CH$_{3}$NCH$_{2}$ on Si-terminated Mo$_{3}$Si(110) with 8.9 C atoms per nm² preadsorbed, surface cell area 1.35 nm²
functional: RPBE//rev-vdW-DF2
remark: the same calculation in rev-vdW-DF2 missed its lab check on clean surfaces; the surface itself rearranges; may include a further rebuilding of the surface
adsorption energy (negative values indicate binding): -0.59 eV
adsorption energy difference from the bare surface (positive if weaker): 0.10 eV

Mg-Si co-doped wurtzite AlN with 16.7% Mg and 16.7% Si on the cation sites, (0001) thin film, in-plane biaxial strain -2%, one Al$_{32}$Mg$_{8}$Si$_{8}$N$_{48}$ quasirandom supercell, homogeneous ferroelectric switching along the path through the planar h-BN-like configuration
functional: r²SCAN
remark: not checked against measurements
ferroelectric switching barrier: 575.5 meV per formula unit
ΔE(reversed − initial), same dopant site occupancy: 0.8 meV per formula unit
c-axis spontaneous polarization, half the polarization change on switching: 143.7 μC/cm²

β-Si$_{3}$N$_{4}$(0001) functionalized with NH$_{2}$ at 6.0/nm² and NH at 6.0/nm², band of the antisymmetric Si-C stretch of CH3 bonded to Si (mixed with the rock of CH3 bonded to Si; the lower in wavenumber of 2 such; one mode per cell) at the reacting site after the step N-H* + SiMe3(NMe2) → N-SiMe2(NMe2)* + CH4, cell area 1.5 nm²
functional: GGA-PBEsol
remark: such values missed their lab check in r2SCAN+rVV10; the product may have lower forms
ν̃_harm: 655 cm⁻¹

diamond-cubic Ge [Fd-3m], B on Ge's site next to P on Ge's site, at the measured lattice, charge 0, C3v symmetry
functional: r²SCAN
bond length r(B–P) at the defect centre (64-site cell, one-point Brillouin-zone sampling): 2.076 Å
total spin magnetic moment: 0 Bohr magnetons

a-InZnO (In:Zn = 1:5), Zn atom (with a share of the trapped electrons; neighbours O at 1.95, 1.95 and 2.25 Å; nearest metal Zn at 2.35 Å; 2.14 Å from the defect) at an O vacancy holding one H (charge -1; as H on metal; the missing O was bonded to 1 In and 3 Zn; nearest metals Zn at 1.9 Å, Zn at 2.0 Å, Zn at 2.1 Å, In at 2.6 Å and Zn at 3.1 Å)
functional: r²SCAN
remark: not checked against measurements; a learned potential made the glass; metals trap two of the electrons, and in HSE06 such forms are almost never as stable as charge +1; without the cell's charged background, about 0.2 eV higher per unit of positive charge; with the core hole its sign may differ
initial-state Zn 1s core-level binding energy shift relative to the Zn average in the defect-free film: 1.02 eV
ΔE$_{B}$(Zn 1s, initial state) with respect to the same site in the defect-free cell: 1.14 eV

polar Pca2₁ ZrO$_{2}$ with cation-site fractions of 6.25% Sr and 6.25% W, unstressed, disorder represented by a single Zr$_{28}$Sr$_{2}$W$_{2}$O$_{64}$ quasirandom cell
functional: r²SCAN
remark: not checked against measurements
mean high-frequency relative permittivity: 5.06

near-interface sulfur vacancy in the hBN/monolayer MoS$_{2}$ heterostructure, defect depth 1.5 Å from interface 1, host monolayer MoS$_{2}$
functional: HSE06+D3(BJ)
remark: one site in one model; the defect moves or rebonds away from this site; includes a wider rearrangement of the stack; a broken-symmetry spin state; this method missed its lab check
thermodynamic charge transition level ε(0/-1) relative to the valence band maximum of monolayer MoS$_{2}$: 1.49 eV

amorphous In-Ga oxide (In:Ga = 1:5), O atom (bonded to 3 Ga; 2.89 Å from the defect) at an O vacancy holding two H (charge +2; as one H on metal and a hydroxyl; the missing O was bonded to 1 In and 2 Ga; nearest metals Ga at 1.8 Å, Ga at 1.9 Å, In at 2.3 Å, Ga at 3.1 Å and Ga at 3.3 Å)
functional: LAK on r2SCAN geometries
remark: such values missed their lab check; a learned potential made the glass
oxygen-17 quadrupolar coupling C_Q: 5.37 MHz

first TS of the aqueous SiF$_{3}$-NHSi(CH$_{3}$)$_{3}$ + H$_{3}$PO$_{4}$ reaction (Si-N bond breaking, cluster model of SiCN), 3 further explicit waters, etchant at 1 mol/L, associative path; at this point: Si-O forms
functional: B3LYP-D4/C-PCM
r(Si–N_leaving): 1.675 Å
absolute value of the imaginary frequency: 154 cm⁻¹
Si-O distance (forming bond): 2.252 Å
forming bond–leaving group bond angle: 85 °

GaAs [F$\bar{4}$3m], ordered alloy with Mn on 1 of 8 Ga sites, neutral Ga$_{7}$MnAs$_{8}$ supercell, space group F$\bar{4}$3m, uniaxial tension along [111], all other stress components relaxed
functional: r²SCAN
volume change at 1% tensile strain: 0.5 %
volume change at 2.5% tensile strain: 1.3 %
volume change at 5% tensile strain: 2.7 %
volume change at 7.5% tensile strain: 4.3 %
volume change at 10% tensile strain: 6.0 %
volume change at 12.5% tensile strain: 7.9 %

gaseous Ru(allyl)Br(CO)2, name: (allyl)bromodicarbonylruthenium
functional: binary-encounter-Bethe (BEB) theory on G0W0 levels//ωB97X-D3(BJ)
remark: not checked against measurements
maximum total electron-impact ionization cross section: 24.2 Å²
electron kinetic energy at the ionisation cross-section peak (E$_{peak}$): 74 eV

baddeleyite (ZrO$_{2}$), beryllium incorporated on the zirconium sublattice, total magnetization (μB): 0 for q = 0, 1 for q = -1, metastable minimum for q = -1
functional: HISS
remark: it has rearranged away from the named sites; the same atoms are lower as another defect; one charge is never the lowest (negative U); this method missed its lab check
acceptor ionization energy (0/−1): 2.56 eV
transition level ε(0/−1) measured down from the CBM: 3.58 eV